Calculated properties

compound	symmetry	functional	remark	result
PtCu2Au2	Cmmm	DFT-r2SCAN	elastically unstable	mass density 15.9 g/cc
V2Pd9Zn	P4/mmm	DFT-r2SCAN	-	electron occupation of the 3d subshell per vanadium atom 3.7; occupied V 3d band center relative to the Fermi level -2.04 eV; electron occupation of the 4d subshell per palladium atom 9.3; occupied Pd 4d band center relative to the Fermi level -2.96 eV; electron occupation of the 3d subshell per zinc atom 10; occupied Zn 3d band center relative to the Fermi level -6.97 eV
intermetallic NiRh2Ir	P4mm, no. 99	DFT-r2SCAN	-	⟨q_Bader⟩(Ni) 0.25 e; ⟨q_Bader⟩(Rh) -0.03 e; ⟨q_Bader⟩(Ir) -0.20 e
LiGeSbSe3	P3m1	r2SCAN shifted to the HSE06 gap	-	RI (long-wavelength limit) 4.11; ion-clamped dielectric constant 16.9; optical constant n at 589 nm 5.39; optical birefringence (λ → ∞) 0.258; birefringence value (Δn) at λ = 589 nm 0.661; direct absorption onset at α = 1 μm⁻¹ 1.21 eV
C10H5IO3	P-1, no. 2	r2SCAN+rVV10	-	single-crystal elastic constant C11 25.7 GPa; single-crystal elastic constant C12 8.4 GPa; single-crystal elastic constant C13 12.1 GPa; single-crystal elastic constant C22 19.4 GPa; single-crystal elastic constant C23 8.4 GPa; single-crystal elastic constant C33 46.4 GPa
NaZn2AlTe4 (sodium zinc aluminum telluride)	I-42m, no. 121	r2SCAN+rVV10	-	ab-plane hole mass 0.80 m0; effective mass of holes in the c direction 0.67 m0
RbBiZnF6 (rubidium bismuth zinc fluoride)	P-31c, no. 163	DFT-r2SCAN	-	E_g (r2SCAN, no SOC) 4.98 eV
HgVAsO6	P312, no. 149	DFT-r2SCAN	-	calculated minimum direct energy gap 1.65 eV; calculated E_gap with SO coupling 1.08 eV
ScRhPd2	P4/mmm	DFT-r2SCAN	-	L* value 76; a* (CIELAB colour) 0.00; CIELAB b* -11; chroma in the CIE L*a*b* colour space 11
intermetallic URuAl	P-62m, no. 189	DFT-r2SCAN	-	density of states at the Fermi energy including spin-orbit interaction 1.02 per eV per atom
BiTe2 (bismuth telluride)	C2/m, no. 12	r2SCAN+rVV10	-	single-crystal elastic constant C46 -4.7 GPa
Li2Ac3OsO9 (lithium actinium osmium oxide)	P-3m1, no. 164	DFT-r2SCAN	-	Curie temperature (Tc) 169 K; magnetic transition temperature (MFA) 255 K; paramagnetic Curie–Weiss temperature 255 K; spin-wave bandwidth 208 meV
AgHg3SbO6	R-3c, no. 167	DFT-r2SCAN	-	ratio of bulk to shear moduli (K/G) 2.09; longitudinal sound velocity v_L 3.04 km/s; transverse wave speed c_T 1.64 km/s; Debye velocity 1.83 km/s; θ_D 219 K; amorphous limit of the lattice thermal conductivity 0.57 W m⁻¹ K⁻¹
intermetallic YCu4Ga8	I4/mmm, no. 139	DFT-r2SCAN	-	width of the hyperbolic region 0.00 eV; average interband dielectric loss factor ε″ over the 800–2500 nm band 61
VSbSe3	Pnma, no. 62	r2SCAN+rVV10	-	electron density-of-states effective mass 1.3 m0; conduction band effective density of states N_c at 300 K 3.6e+19 cm⁻³; spacing of the two lowest conduction bands in the spin channel of the CBM 0.00 eV; separation between the spin-up and spin-down conduction band minima 0.34 eV; effective hole mass 1.0 m0; valence-band density-of-states effective mass 0.62 m0
LiAcPt2Si2	P-3m1	DFT-r2SCAN	-	density of states at the Fermi energy including spin-orbit interaction 0.35 per eV per atom